First-principles data

Formula & Space group & Functional & Total magnetic moment per atom [μB per atom] \\
\hline
strontium pyroniobate (Sr$_{2}$Nb$_{2}$O$_{7}$) & Cmc2$_{1}$ & r²SCAN & 0.00 \\
CdMn7In16O32 & P-43m & r2SCAN+U & 0.09 \\
AuCuInSb & P3m1 & r²SCAN & 0.00 \\
AlF$_{6}$In$_{3}$ & R-3 & r²SCAN & 0.00 \\
MnO$_{4}$Rh & I4$_{1}$md & r2SCAN+U & 0.33 \\
BRb$_{3}$Se$_{3}$ & P6$_{3}$/m & HSE06 & 0.00 \\
Be$_{2}$O$_{8}$Ti$_{3}$ & C2/m & r2SCANh & 0.00 \\
Ag$_{2}$Be$_{5}$S$_{6}$ & P-4m2 & HSE06 & 0.00 \\
perovskite sodium antimonate & Pnma & r²SCAN & 0.00 \\
CsHf$_{2}$O$_{6}$Y & P-4 & r2SCAN0 & 0.00 \\
InGa3 & Cmcm & r2SCAN+rVV10 & 0.00 \\
GaGeRu$_{4}$TaTi & P4/mmm & HSE06 & 0.00 \\